Computed values

## C12H12Br2Cl2CuN2 [P-1], +3% biaxial strain in the (001) plane
HSE06+D3 results
longest distance from H to its first shell of neighbours: 1.093 Å